Calculations on monoclinic Pd2Se2TeS [P21, No. 4] with PBEsol (remark: doubtful: the cell and its end members may not have kept one structure) yield a mixing enthalpy with respect to Pca21 PdSeS and Pca21 PdSeTe of 44.49 meV per atom.

With r2SCAN+rVV10, we obtain for an isolated sheet of 1T-hafnium(IV) selenide (2 monolayers) an IP of 5.89 eV.

Calculations on the (0 1 0) face of monoclinic In2Ga2AlAs5 [Cm, No. 8] (thickness t = 4.1 Å) with HSE06@PBE yield a conduction band minimum below the vacuum level of 3.34 eV.

Calculations on rhombohedral GeIn2Te4 [R-3m, No. 166] with LDA yield a minimum optical phonon frequency ω_min at the Γ point (imaginary modes negative) of -35.88 cm^-1.

As measured, CdS (P63mc) has an electronic permittivity of 5.32 and a refractive index of 2.32. Calculations on wurtzite cadmium(II) sulfide [P63mc, No. 186] with PBE (remark: doubtful) yield a relative permittivity εr (electronic contribution, averaged over directions) of 6.122 and a static refractive index n(0) averaged over directions of 2.474.

Calculations on the (10-11) face of rhombohedral Au4Ag [R-3m, No. 166] (thickness t = 5.0 Å) with PBE+D4 yield a workfunction of 5.25 eV.

With optB88-vdW, we obtain for monoclinic calcium triphosphide [C2/m, No. 12] a N(E) within ~0.4 eV of EF of 0.048 states/eV per atom.

Calculations on the (11-20) face of rhombohedral zinc silicon nitride [R-3m, No. 166] (thickness t = 8.5 Å) with RPBE (remark: doubtful: it includes the strain energy of another functional's geometry) yield a surface energy σ of 1.57 J/m².

Calculations on monoclinic HfZr3Si2N8 [Pm, No. 6] with PET-OMat-S+D3(BJ) (machine-learned potential) yield a formation enthalpy of -1.31 eV atom⁻¹.

With PBE, we obtain for Te-site Cl (Cl_{Te}) in a sheet of HfSTe (substituted fraction x = 1/12) (remark: doubtful: it includes the strain energy of another functional's geometry) a substitution energy E_sub of -1.06 eV.

Calculations on the neutral Te self-interstitial (Te_{i}) in trigonal ordered WSe1.25Te0.75 [P3m1, No. 156] (cell size N_atoms = 36) with PBE+D3(BJ) (remark: doubtful: the cells may differ in a second way, such as a distortion that only some of them made, so their differences needn't come from the stated change) yield a max. displacement of host atoms of 1.864 Å.

Calculations on trigonal Si2Sb3AsO14 [P3, No. 143] with HSEsol (remark: doubtful: it includes the strain energy of another functional's geometry) yield a mixing enthalpy with respect to P63/m SiSb2O7 and P63/m SiAs2O7 of 9.574 meV per atom.

Calculations on the (11-20) face of rhombohedral ordered Ba0.5Sr0.5O [R-3m, No. 166] (thickness t = 7.6 Å) with PET-OMat-S+D3(BJ) (machine-learned potential) yield a surface energy σ of 1.04 J/m².

With PBEsol, we obtain for the (11-20) face of trigonal CdZn2SSe2 [P3m1, No. 156] (thickness t = 10.1 Å) a surface energy σ of 0.41 J/m².

Calculations on In-site Si (Si_{In}) (next to 3 As and 1 P) in CuPt-ordered InP0.5As0.5 (substituted fraction x = 1/14) with PBE (remark: doubtful) yield a substitution energy E_sub of 0.55 eV.

Calculations on orthorhombic SnPbZrTiO6 [Pmm2, No. 25] with SevenNet-0 (machine-learned potential) yield a formation enthalpy of -2.40 eV atom⁻¹.

Calculations on the (1 0 0) face of tetragonal Al3Sn [I4/mmm, No. 139] (thickness t = 8.5 Å) with revPBE+SOC (remark: doubtful: it includes the strain energy of another functional's geometry) yield a surface energy σ of 0.44 J/m².

Calculations on the (001) surface of RbBiO2 [C2/c] (5.0 Å film) with PBE yield a ⟨dNN⟩ of 2.243 Å, a slab thickness between the outermost nuclei of 2.862 Å and a smallest interatomic separation of 2.008 Å.

Calculations on an isolated sheet of monoclinic SnGeSSe3 [Pm, No. 6] (2 monolayers) with HSE06 (remark: doubtful) yield an IP of 6.15 eV.

With PBE, we obtain for a (001) film of PdAg2 (about 9 Å thick ({110} on the underlying cubic axes), with Li for the outermost Ag) a ⟨dNN⟩ of 2.651 Å, a thickness excluding van der Waals radii of 6.688 Å and a nearest-neighbour separation between a substitutional atom and the host film of 2.604 Å.

With PBE, we obtain for monoclinic SnGeTeSe [Cm, No. 8] a theoretical energy band gap of 0.18 eV.

With SCAN, we obtain for neutral O at an interstitial site (O_{i}) in rhombohedral PtTe [R-3m, No. 166] (28-site supercell, μ_Pt at the Pt-rich limit) (remark: doubtful: it includes the strain energy of another functional's geometry) an E_form of -0.44 eV.

With r2SCAN, we obtain for monoclinic ordered Al0.25Ga0.75N [Cm, No. 8] an average distance between Al and its 4 nearest neighbours of 1.903 Å.

With PBEsol, we obtain for a neutral Sr monovacancy (V_{Sr}) in Ruddlesden-Popper Sr2MnO4 (cell size N_atoms = 28) (remark: doubtful: the moment doesn't fit the electron count, so bands are partly filled on this k-mesh) a total magnetic moment per cell of 0.687 μB and a largest local magnetic moment (spin contribution) of 2.369 μB.